Calculated properties

crystal & system & theory & remark & IR band intensity per simulation cell (electric field along the surface normal) [km/mol] \\
\hline
α-cristobalite SiO$_{2}$(101) with a single-silanol density of 4.9 nm⁻² & band of the bend of OH bonded to Si (the lower in wavenumber of 2 such; one mode per cell) at the reacting site after the step Ge-O-H* + Hf(NMe2)4 → Ge-O-Hf(NMe2)3* + HNMe2 (earlier: GeCl4 binds at O-H and loses Cl as HCl, then H2O replaces the grafted group's Cl with OH, releasing HCl (three times)), 1.6 nm² supercell & DFT (PBEsol) & not checked against measurements; the product may have lower forms & 1.9 \\
hydroxylated (-111) face of monoclinic-phase HfO$_{2}$ with singly coordinated OH at 2.3 nm⁻² and bridging OH at 2.3 nm⁻² & band of the Hf-O stretch of O bonded to two Hf (mixed with the antisymmetric Hf-O stretch of O bonded to four Hf; one mode per cell) at the reacting site after the step O-H* + Hf(OMe)4 → O-Hf(OMe)3* + MeOH, 1.3 nm² supercell & DFT (PBEsol) & not checked against measurements; the product may have lower forms & 27 \\